{"formula": "hafnium zirconate (HfZrO4)", "sg": "#7", "case": "fluorine–silicon complex (F_O–Si_Hf), polar orthorhombic phase, Hf and Zr in alternate (001) planes, charge 0, spin 1/2, on the O site with 2 Hf and 1 Zr at a mean 2.11 Å, about C1 symmetry, nucleus: Si with 3 O at 1.68 to 1.72 Å, part of the defect and with the most spin", "xc": "DFT-HSE06", "remark": "this charge is never the stable one", "atomic spin population (Voronoi partitioning) [electrons]": 0.598, "s contribution to the site's PAW-sphere spin magnetisation [electrons]": 0.175, "p-projected spin magnetization within the atom's PAW sphere [electrons]": 0.166, "d-orbital spin population in the atom's PAW sphere [electrons]": 0.014}
{"formula": "reaction Al(iPr-amd)(C2H5)* → Al(C2H5)* + iPr-amd* on Al-terminated Ni2Al3(10-11)", "case": "iPr-amd: N,N'-diisopropylacetamidinate", "xc": "r²SCAN+rVV10//rev-vdW-DF2", "remark": "this method puts whole depositions too far uphill", "reaction energy for separately adsorbed reactants and products [eV]": -0.08}
{"formula": "YAG (yttrium aluminium garnet)", "case": "boron at an interstitial site (B_i)", "xc": "DFT-HSE06", "remark": "a lower state may be missing; the carriers may be the host's own; a charge may not be stable; the host's gap may be too narrow; this method missed its lab check", "(2-/3-) charge transition level above the VBM [eV]": 5.96, "(2-/3-) charge transition level below the CBM [eV]": 0.33}
{"formula": "intermediate of the gas-phase silylation Mo(N(CH3)2)4 + SiH2Cl2 → Mo(N(CH3)2)3(SiHCl2) + HN(CH3)2", "case": "singlet, whose only reacting bonds are the old Mo-N and the new H-N", "xc": "ωB97M-V//ωB97X-D3(BJ)", "remark": "not checked against measurements", "H_rel (298 K, separated reactants as zero) [kJ/mol]": 64.7}
{"formula": "amorphous gallium zinc oxide with an atomic Ga:Zn ratio of 1:5", "case": "Ga atom (neighbours O at 1.81, 1.82 and 1.83 Å; H at 1.65 Å; nearest metal Zn at 2.89 Å; 1.65 Å from the defect) at an O vacancy holding two H (charge 0; as two H on metals; the missing O was bonded to 1 Ga and 3 Zn; nearest metals Ga at 1.8 Å, Zn at 2.0 Å, Zn at 2.7 Å, Zn at 2.8 Å and Zn at 3.1 Å)", "xc": "r²SCAN ΔSCF", "remark": "not checked against measurements; a learned potential made the glass", "ΔE_B(Ga 2p) with respect to the pristine-film Ga average [eV]": -0.12}
{"formula": "free-standing (010) slab of polar orthorhombic (Pca21) ZrO2 with 5 cation layers", "case": "polar axis c, bare", "xc": "r²SCAN+rVV10", "remark": "not checked against measurements; it may have no barrier to the lower form; only metastable", "average bond length of 4-fold coordinated O at the surface with the lower vacuum level [Å]": 2.24, "mean Bader partial charge of O with cation coordination number 4 at the lower-vacuum-level termination [e]": -1.38}
{"formula": "solid Ca2(iPr-guan)4", "case": "molecular crystal, space group P-1, 2 formula units per primitive cell, hypothetical packing copied from the Sr analogue", "xc": "rev-vdW-DF2", "calculated density [g cm⁻³]": 1.136}
{"formula": "amorphous hydrogenated silicon carbonitride (a-SiCN:H) containing 21 at.% hydrogen (Si46N32C26H28 model)", "case": "reaction Si-N + HCl → Si-Cl + H-N of one molecule with one Si-N bond, at one 1.71 Å bond picked for a low transition state and as typical, with the attacked Si bonded to 1 H and 3 N, and the leaving N to 1 H and 2 Si at angles of 92° and 131° to the bond, before the molecule comes", "xc": "r²SCAN+rVV10", "remark": "the glass is a bond-switching model", "partial charge of the attacked silicon from Bader analysis [e]": 2.97, "Bader charge q(N) of the leaving atom [e]": -2.02}
{"formula": "CaMgSi2O6 with an amorphous structure", "case": "one H2O molecule", "xc": "transition-state theory on PBE0-D3(BJ) on r²SCAN+rVV10 geometries", "remark": "not checked against measurements; a learned potential made the glass; for the intact gas, which may also react with the glass; uncertain by an order of magnitude or more; a real film may be far more permeable; in some cells the gas reacts beyond the saddle, or a lower path may be missing, or one of the path's saddles is unconfirmed, so the barrier may be too low", "dilute-gas permeability at 200 °C (log10 of the value in mol/(m s Pa), median of 5 cells)": -21.2, "dilute-gas permeability at 400 °C (log10 of the value in mol/(m s Pa), median of 5 cells)": -19.7, "dilute-gas permeability at 900 °C (log10 of the value in mol/(m s Pa), median of 5 cells)": -18.1}
{"formula": "non-crystalline In–Ga–Zn oxide with [In]:[Ga]:[Zn] = 2:1:3", "case": "In atom (bonded to 5 O at 2.06 to 2.28 Å), defect-free, quenched sample 5", "xc": "LAK on r²SCAN geometries", "remark": "such values missed their lab check, which had only other elements; a learned potential made the glass", "C_Q (e²qQ/h) of ¹¹⁵In [MHz]": -188}
{"formula": "third intermediate in the aqueous cleavage of the Si-N bond of Si(OSiH3)2(NH2)-NHSiH3 (a cluster model of silicon oxynitride) by HF2⁻ with NH4⁺", "case": "3 further explicit waters, etchant at 1 mol/L, its parts already together, associative path; at this point: adduct", "xc": "ωB97M-V/SMD//B3LYP-D4", "Si-N WBO (bond to leaving group)": 0.45, "q_IAO(central Si) [e]": 1.85, "leaving N atom charge (IAO) [e]": -0.94}
{"formula": "O vacancy with added H and OH near the interface of amorphous SiO2 on monolayer MoS2", "case": "1.8 Å into the amorphous SiO2 from interface 1", "xc": "r²SCAN+rVV10", "remark": "one site in one model; a lower structure may be missing; not checked against measurements", "binding energy (positive if bound) relative to a free H atom and a free OH radical (charge 0 before and after) [eV]": 8.26, "binding energy (positive if bound) relative to a free H atom and a free OH radical (Fermi level at mid-gap of monolayer MoS2) [eV]": 8.26, "binding energy (positive if bound) relative to a free H atom and a free OH radical (Fermi level at the CBM of monolayer MoS2) [eV]": 8.26}
{"formula": "indium monophosphide (InP)", "sg": "#216", "case": "Be on In's site at the In core of the perfect 60° dislocation, Burgers vector 1/2⟨110⟩, line along ⟨110⟩, glide plane (111), core structure: glide set, with a 5/7 ring and a single period, one defect per 16.7 Å of line", "xc": "DFT-r2SCAN", "nearest-neighbor distance of Be at the dislocation core, charge state -1 [Å]": 2.18, "Löwdin atomic charge of Be at the dislocation core (defect charge state -1) [e]": 1.39, "separation between the most favourable binding site and the centre of the dislocation core in charge state -1 [Å]": 4.6, "excess Voronoi volume, in the undecorated dislocation core, of the lowest-energy site for defect charge -1 [%]": -5.5}
{"formula": "an extra W atom in amorphous SiO2", "case": "mean over cells' lowest sites", "xc": "HSE06 on r²SCAN geometries", "remark": "not checked against measurements; a learned potential made the glass", "(3+/2+) charge transition level above the VBM [eV]": 1.68, "(2+/1+) charge transition level above the VBM [eV]": 2.87, "(1+/0) charge transition level above the VBM [eV]": 4.07}
{"formula": "amorphous indium gallium oxide with an atomic In:Ga ratio of 1:2", "case": "H atom (of a hydroxyl; nearest O at 0.984 and 1.83 Å; its O has Ga at 1.89 Å (which has 5 O), Ga at 1.94 Å (4 O)) at an O vacancy holding two H (charge +2; as one H on metal and a hydroxyl; the missing O was bonded to 3 Ga; nearest metals Ga at 2.0 Å, Ga at 2.1 Å, Ga at 2.3 Å, Ga at 2.8 Å and Ga at 3.1 Å)", "xc": "HSE06 on r²SCAN geometries", "remark": "such values missed their lab check, which had only other elements; a learned potential made the glass", "²H C_Q [MHz]": 0.236, "quadrupolar asymmetry parameter η_Q": 0.10}
{"formula": "wurtzite GaN", "sg": "P63mc", "case": "Hg on Ga's site, charge 0, spin 1/2, about Cs symmetry, nucleus: Ga with 4 N at 1.92 to 1.95 Å, 4.79 Å from the atom with the most spin, mean of 2 alike", "xc": "PBEsol on HSE06 geometries", "remark": "the isotropic part lacks core polarization", "A_iso(⁶⁹Ga) [MHz]": -8.58, "Ga-69 dipolar hyperfine constant A_dip (A∥ = A_iso + 2A_dip) [MHz]": 0.82}
{"formula": "the product complex of the gas-phase protolysis Pt(MeCp)(CH3)3 + PH3 → Pt(CH3)3(PH2) + MeCpH", "case": "singlet; MeCpH: 1-methylcyclopentadiene", "xc": "PBE0-D3(BJ)//ωB97X-D3(BJ)", "remark": "not checked against measurements", "H_rel (298 K, separated reactants as zero) [kJ/mol]": 28.3}
{"formula": "iridium (Ir)", "sg": "#225", "case": "cleavage through a sheet of In on Ir sites in the (111) plane, 3.91 In per nm² or 1 per 4 primitive cells of the plane, neutral cell, cut between atomic planes 2.22 Å apart", "xc": "RPBE on rescaled r²SCAN geometries", "remark": "not checked against measurements", "change in work of separation per In solute atom vs. the undoped crystal, without surface relaxation [eV]": -0.85, "maximum traction under rigid separation (estimated at the r2SCAN peak-traction opening) [GPa]": 32.0, "peak traction change Δσ_max/σ_max,0 relative to the pure crystal (estimated at the r²SCAN peak opening) [%]": -14.2}
{"formula": "F/Si(100)-(2×1) (1 ML, one F per dimer atom)", "case": "N atom (in C8H24N4Zr; bonded to 2 C and Zr; one of 2 alike) of reacted Zr(NMe2)4 (split into C4H12F2N2Zr (with F2 from the slab, with no bond to the surface) and 2 × C2H6N (on Si)), coverage 0.85 per nm²", "xc": "PBEsol ΔSCF on r²SCAN+rVV10 geometries", "remark": "not checked against measurements; other products may be lower", "change in N 1s binding energy from that of N bonded to 2 C and Zr in tetrakis(dimethylamino)zirconium vapour [eV]": 0.29}
{"formula": "Os2Al3", "sg": "#139", "case": "free-standing 0.22 nm thick (110) film, 1 atomic layer, 300 K, current along [1-10]", "xc": "PBEsol on rescaled r²SCAN geometries", "remark": "not checked against measurements", "width-normalized ballistic conductance [G₀/nm]": 3.26, "Sharvin conductance per unit area [×10¹⁵ S/m²]": 1.15, "bulk-normalized ballistic conductance per area": 1.99, "conductivity ratio σ/σ_bulk assuming equal, constant relaxation times": 2.07, "relative contribution of the majority spin channel to the total ballistic conductance [%]": 44}
{"formula": "the aqueous oxidation of the Si-P bond of SiH2(OH)-PH2 (a cluster model of phosphorus-doped silicon) by H2O2 with HF", "case": "3 further explicit waters, etchant at 1 mol/L, its parts already together, a second alternative to the lowest path found, multistep oxidation", "xc": "r²SCAN-D4/SMD//B3LYP-D4", "remark": "this method missed its lab check", "ΔG‡(25 °C, largest rise from reactants or any earlier minimum) [kJ/mol]": 54.2}
{"formula": "h-boron nitride", "case": "aluminum–silicon complex (Al_B–Si_B), at the measured lattice, charge +1", "xc": "DFT-r2SCAN", "net Bader charge of one nitrogen atom located 3.1 Å from the centre of the defect [e]": -2.30, "mean Bader charge on 2 B atoms at 3.2 Å from the defect centre [e]": 2.21, "mean Bader charge on 4 B atoms at 3.4 Å from the defect centre [e]": 2.22, "mean Bader charge on 2 B atoms at 3.7 Å from the defect centre [e]": 2.21, "mean Bader charge on 2 B atoms at 3.8 Å from the defect centre [e]": 2.22, "mean Bader charge on 2 B atoms at 4.1 Å from the defect centre [e]": 2.21}
{"formula": "diffusion of the Si vacancy along the coincidence interface of tetragonal MoSi2(110) with Ru(0001)", "case": "matched at 7:19 surface cells, rotated by 4.2°, Ru strained by 1.6% and 1.3%", "xc": "RPBE", "remark": "the same calculation in r2SCAN missed its lab check; an idealized interface", "segregation energy relative to the same defect in bulk MoSi2 (negative = favourable) [eV]": -0.71}
{"formula": "InF3(01-12)", "case": "ligand transfer F* + SiCl4 → Cl* + SiFCl3, which hands Cl to a top In atom (originally bonded to 6 F; already with 2 Cl in place of as many F), 1.17 nm² cell", "xc": "rev-vdW-DF2//r²SCAN+rVV10", "remark": "not checked against measurements; a state may be metastable", "ΔE_rxn (separated reactants → separated products, lowest-energy surface configuration found) [eV]": -0.43}